5-layer stack of BN in Ab Ca Bc Ca Ac stacking, stacking written from the bottom layer up, anion sites capitalized by r²SCAN+rVV10 (remark: not checked against measurements) → CBM at M vs. vacuum (top surface) -1.204 eV, layer 1 contribution to the CBM (layers counted from the bottom) 15 %, layer 2 contribution to the CBM (layers counted from the bottom) 21 %, layer 3 contribution to the CBM (layers counted from the bottom) 24 %, layer 4 contribution to the CBM (layers counted from the bottom) 26 %, layer 5 contribution to the CBM (layers counted from the bottom) 14 %
a 5-layer stack of MoS2 in AbA BcB CbC AcA CbC stacking, sites lettered from the bottom, anions in capitals by r²SCAN+rVV10 (remark: not checked against measurements) → E_CBM(K) − E_vac (top side) -4.443 eV, layer 1 contribution to the CBM (layers counted from the bottom) 0.00 %, layer 2 contribution to the CBM (layers counted from the bottom) 0.00 %, layer 3 contribution to the CBM (layers counted from the bottom) 0.00 %, layer 4 contribution to the CBM (layers counted from the bottom) 100 %, layer 5 contribution to the CBM (layers counted from the bottom) 0.00 %
a 5-layer stack of WS2 in AbA CaC AcA CaC AbA stacking, sites lettered from the bottom, anions in capitals by r²SCAN+rVV10 (remark: not checked against measurements) → conduction band edge at a fraction 0.53 of the path from Γ to K with respect to the vacuum level above the slab -4.140 eV, layer 1 contribution to the CBM (layers counted from the bottom) 5 %, layer 2 contribution to the CBM (layers counted from the bottom) 25 %, layer 3 contribution to the CBM (layers counted from the bottom) 38 %, layer 4 contribution to the CBM (layers counted from the bottom) 25 %, layer 5 contribution to the CBM (layers counted from the bottom) 5 %
5-layer stack of WSe2 in AbA BcB CbC AcA CbC stacking, stacking written from the bottom layer up, anion sites capitalized by HSE06 on r²SCAN+rVV10 geometries (remark: not checked against measurements) → conduction band edge at a fraction 0.53 of the path from Γ to K with respect to the vacuum level above the slab -3.620 eV, layer 1 contribution to the CBM (layers counted from the bottom) 9 %, layer 2 contribution to the CBM (layers counted from the bottom) 24 %, layer 3 contribution to the CBM (layers counted from the bottom) 32 %, layer 4 contribution to the CBM (layers counted from the bottom) 27 %, layer 5 contribution to the CBM (layers counted from the bottom) 8 %